(Na, Nb) co-substituted perovskite SrTiO3 (1 Na on Sr sites and 1 Nb on Ti sites per 8 formula units), one quasi-random cell, stress-free by r2SCAN+rVV10 (remark: not checked against measurements) → ΔE vs. 0.875 SrTiO3 (perovskite) + 0.125 NaNbO3 (perovskite) 38.2 meV per formula unit